Compound & System & Functional & Remark & Result \\
\hline
SiHI2 adsorbed on Si-terminated IrSi(011) (axes b < a < c) carrying 7.6 preadsorbed Si per nm² & 1.57 nm² cell & rev-vdW-DF2 & this method missed its lab check on clean surfaces & E_f [HI(g)/SiH4(g)/H2(g) reference] -3.71 eV \\
Co(CH3N(CH2)CH2CH2N(CH3)CH3)Cl2 adsorbed on Co/Si-terminated CoSi2(110) & - & optB88-vdW//rev-vdW-DF2 & the same calculation in rev-vdW-DF2 missed its lab check; some starts fell apart, so it may be short-lived & reaction energy of formation from solid cobalt and the gases CH4, NH3, HCl and H2 2.22 eV \\
Mo(CH3NCH2) adsorbed on Si-terminated Mo3Si(110) precovered with 17.7 Si per nm² & 1.35 nm² cell & rev-vdW-DF2 & this method missed its lab check on clean surfaces; the surface itself rearranges; the search may have missed a lower arrangement of the layer & formation energy (reference phases: Mo(s), CH4(g), NH3(g), H2(g)) 1.51 eV; change in adsorption energy relative to the clean surface (positive = weaker binding) -0.65 eV \\
Rh(CH2CHCH2)(CO) adsorbed on silicon-terminated RhSi(011) with the MnP structure (lattice axes b < a < c) and a precoverage of 15.2 Si per nm² & 1.58 nm² cell & r2SCAN+rVV10//rev-vdW-DF2 & the same calculation in rev-vdW-DF2 missed its lab check on clean surfaces & formation energy (reference phases: Rh(s), CH4(g), H2O(g), H2(g)) 3.91 eV \\
Mo((CH3)3CNH)((CH3)3CN)N adsorbed on Mo/N-terminated β-Mo2N(001) & - & rev-vdW-DF2 & this method missed its lab check & formation energy (reference phases: Mo(s), CH4(g), NH3(g), H2(g)) 2.94 eV \\
O interstitial near the Al2O3/GaN(0001) interface & 5.4 Å into the GaN from interface 2, the N face, (000-1), of GaN against Al2O3, bonded to 4 Ga at charge +2, bonded to 2 Ga + 1 N at charge 0, Fermi level at the VBM of GaN, against O2 molecules & r2SCAN meta-GGA & one site in one model; not checked against measurements & ΔHf (q = 0) 1.74 eV \\
AlH3Cl adsorbed on Al/Cu-terminated η2-CuAl(001) (axes b < c < a) & - & rev-vdW-DF2 & this method missed its lab check & E_f [reference phases: Al(s), HCl(g), H2(g)] -2.74 eV \\
oxygen interstitial near the heterointerface of an amorphous HfO2 film on amorphous In2O3 & 2.9 Å into the amorphous In2O3 from interface 2, bonded to 1 Hf + 2 In at charge +1, bonded to 4 In at charge -2, Fermi level at the VBM of amorphous In2O3, against O2 molecules & HSE06 hybrid DFT & one site in one model; its depth differs with its charge; not checked against measurements & ΔHf (q = -1) 3.37 eV \\
atomic N adsorbed on Mo(110) precovered with 2.3 (EtCp) per nm² & 1.75 nm² cell & RPBE//rev-vdW-DF2 & the same calculation in rev-vdW-DF2 missed its lab check on clean surfaces & formation energy referenced to gas-phase NH3 and H2 -0.46 eV \\
CH3CH2O adsorbed on Rh(111) precovered with 1.9 (Cp) per nm² & 1.57 nm² cell & r2SCAN+rVV10//rev-vdW-DF2 & the same calculation in rev-vdW-DF2 missed its lab check on clean surfaces; the slab's lower magnetic state isn't used & E_f [CH4(g)/H2O(g)/H2(g) reference] 1.38 eV \\
N vacancy near the interface of SiO2 on Si3N4 (model 2) & 6.3 Å into the amorphous Si3N4 from interface 2, at a site bonded to 3 Si, Fermi level at the VBM of amorphous Si3N4, against N2 molecules & HSE06 hybrid DFT & one site in one model; not checked against measurements & ΔHf (q = +2) 0.41 eV; ΔHf (q = +1) 1.53 eV; ΔHf (q = 0) 3.05 eV; ΔHf (q = -1) 5.66 eV \\
AlCl3I on the θ-CuAl2(101) surface terminated by Al and Cu & - & optB88-vdW//rev-vdW-DF2 & the same calculation in rev-vdW-DF2 missed its lab check; some starts fell apart, so it may be short-lived & formation energy (reference phases: Al(s), HCl(g), HI(g), H2(g)) -6.01 eV \\
Sc on Hf's site near the interface of monoclinic HfO2(001) on amorphous SiO2 & 1.1 Å into the monoclinic HfO2 from interface 2, at a site bonded to 7 O, Fermi level at the VBM of monoclinic HfO2, against hcp Sc and hcp Hf & HSE06 hybrid DFT & one site in one model; a hybrid's energy for a metal is a doubtful reference; not checked against measurements & ΔHf (q = +1) 1.43 eV; ΔHf (q = 0) 2.71 eV; ΔHf (q = -1) 3.98 eV \\
an N vacancy near the interface of amorphous Al2O3 on amorphous Si3N4 & 3.1 Å into the amorphous Si3N4 from interface 2, at a site bonded to 3 Si, Fermi level at the VBM of amorphous Si3N4, against N2 molecules & HSE06 hybrid DFT & one site in one model; not converged with the cell's size; not checked against measurements & ΔHf (q = +1) 0.95 eV \\
Zr(CH3)Cp2 adsorbed on Al-terminated D023-ZrAl3(110) & - & RPBE//rev-vdW-DF2 & the same calculation in rev-vdW-DF2 missed its lab check & E_f [reference phases: Zr(s), CH4(g), H2(g)] 11.79 eV \\
CH3C(C)NH on the (111) surface of platinum & - & RPBE//rev-vdW-DF2 & the same calculation in rev-vdW-DF2 missed its lab check & E_f [CH4(g)/NH3(g)/H2(g) reference] 4.29 eV \\
interstitial carbon close to the interface of SiO2 with the (1-100) face of 4H-SiC & 6.2 Å into the 4H-SiC from interface 2, bonded to 1 C + 2 Si at charge +2, bonded to 4 Si at charge -2, Fermi level at the VBM of 4H-SiC, against graphite & r2SCAN meta-GGA & one site in one model; the defect moves or rebonds away from this site; not checked against measurements & ΔHf (q = -2) 10.79 eV \\
SiH3 adsorbed on Co/Si-terminated CoSi(100) precovered with 1.9 (EtCp) per nm² & 1.56 nm² cell & rev-vdW-DF2 & this method missed its lab check on clean surfaces & formation energy referenced to gas-phase SiH4 and H2 -1.31 eV \\
In_Si close to the interface of the a-SiO2/a-InGaZnO4 heterostructure, model no. 2 & 3.0 Å into the amorphous SiO2 from interface 1, at a site bonded to 4 O, Fermi level at the VBM of amorphous InGaZnO4, against tetragonal In and Si & r2SCAN meta-GGA & one site in one model; not checked against measurements & ΔHf (q = -1) 7.34 eV \\
H(ads) on tetragonal MoSi2(112) with Si termination and 6.5 Br(ads) per nm² already present & 1.24 nm² cell & optB88-vdW//rev-vdW-DF2 & the same calculation in rev-vdW-DF2 missed its lab check on clean surfaces; the surface itself rearranges; the layer has a lower arrangement that the search missed & formation energy relative to H2(g) -0.13 eV; change in adsorption energy relative to the clean surface (positive = weaker binding) 0.40 eV \\
Ta* on Si-terminated TaSi2(10-12) with Cl preadsorbed at a coverage of 3.9 nm⁻² & 1.53 nm² cell & RPBE//rev-vdW-DF2 & the same calculation in rev-vdW-DF2 missed its lab check on clean surfaces; an adsorbed state may be short-lived & formation energy relative to the Ta bulk phase 0.87 eV; change in adsorption energy relative to the clean surface (positive = weaker binding) 0.13 eV \\
near-interface O interstitial in Si4O5N2/Si(001) & 0.6 Å into the Si from interface 1, bonded to 2 Si at charge 0, Fermi level at the VBM of Si, against O2 molecules & HSE06 hybrid DFT & one site in one model; not checked against measurements & ΔHf (q = 0) -4.55 eV \\
ZrF2/ZrSi2(021) (c < a < b setting, Si-terminated) & - & optB88-vdW//rev-vdW-DF2 & the same calculation in rev-vdW-DF2 missed its lab check & E_f [reference phases: Zr(s), HF(g), H2(g)] -4.65 eV \\
single oxygen vacancy near the interface between (100)-oriented orthorhombic Hf0.5Zr0.5O2 and the amorphous Al2O3 beneath it & 2.1 Å into the orthorhombic Hf0.5Zr0.5O2 from interface 1, at a site bonded to 2 Hf + 1 Zr, Fermi level at the VBM of orthorhombic Hf0.5Zr0.5O2, against O2 molecules & r2SCAN meta-GGA & one site in one model; not checked against measurements & ΔHf (q = +2) -0.57 eV; ΔHf (q = +1) 2.77 eV; ΔHf (q = 0) 6.48 eV; ΔHf (q = -1) 11.15 eV; ΔHf (q = -2) 15.51 eV \\
interstitial H near the interface of amorphous HfO2 on monolayer WS2 & 0.4 Å into the monolayer WS2 from interface 1, bonded to 1 O at charge +1, bonded to 1 Hf at charge -1, Fermi level at the VBM of monolayer WS2, against H2 molecules & HISS & one site in one model; its depth differs with its charge; not checked against measurements & ΔHf (q = -1) 2.62 eV \\
O interstitial near the amorphous HfO2/monolayer WSe2 interface & 0.1 Å into the monolayer WSe2 from interface 1, bonded to 1 Hf + 1 Se at charge 0, bonded to 3 Hf at charge -2, Fermi level at the VBM of monolayer WSe2, against O2 molecules & r2SCAN+rVV10 & one site in one model; the defect moves or rebonds away from this site; not converged with the cell's size; its depth differs with its charge; not checked against measurements & ΔHf (q = -2) -1.90 eV \\
F-precovered Ru(0001) (11.8 F per nm²) with adsorbed CH3CHI & 1.02 nm² cell & RPBE//rev-vdW-DF2 & the same calculation in rev-vdW-DF2 missed its lab check on clean surfaces & E_f [CH4(g)/HI(g)/H2(g) reference] 3.40 eV; change in adsorption energy relative to the clean surface (positive = weaker binding) 0.07 eV \\
In substituting for Al near the a-Al2O3/a-InGa3Zn2O8 interface & 5.2 Å into the amorphous Al2O3 from interface 1, at a site bonded to 6 O, Fermi level at the VBM of amorphous InGa3Zn2O8, against tetragonal In and fcc Al & HSE06 hybrid DFT & one site in one model; a hybrid's energy for a metal is a doubtful reference; not checked against measurements & ΔHf (q = 0) 4.91 eV \\
Ni(PF3)3 adsorbed on the Al-terminated NiAl(100) surface & - & r2SCAN+rVV10//rev-vdW-DF2 & the same calculation in rev-vdW-DF2 missed its lab check; some starts fell apart, so it may be short-lived & formation energy (reference phases: Ni(s), HF(g), PH3(g), H2(g)) -8.15 eV \\
Rh(PF3) adsorbed on (110)-oriented, Al/Rh-terminated RhAl after predeposition of 11.9 Al atoms per nm² & 1.01 nm² cell & rev-vdW-DF2 & this method missed its lab check on clean surfaces & formation energy (reference phases: Rh(s), HF(g), PH3(g), H2(g)) -4.33 eV; change in adsorption energy relative to the clean surface (positive = weaker binding) -2.18 eV \\
Ru(acac) adsorbed on Al/Ru-terminated RuAl(110) & acac: acetylacetonate & optB88-vdW//rev-vdW-DF2 & the same calculation in rev-vdW-DF2 missed its lab check & formation energy (reference phases: Ru(s), CH4(g), H2O(g), H2(g)) 4.76 eV \\
SiH2CH3 adsorbate on delta-Ni2Si(100) indexed with b < a < c, Ni termination, precovered with PF3 at 2.9 nm⁻² & 1.05 nm² cell & RPBE//rev-vdW-DF2 & the same calculation in rev-vdW-DF2 missed its lab check on clean surfaces; the layer rearranges into a higher form than its reference, and a lower one may exist & E_f [CH4(g)/SiH4(g)/H2(g) reference] -0.54 eV; change in adsorption energy relative to the clean surface (positive = weaker binding) 0.40 eV \\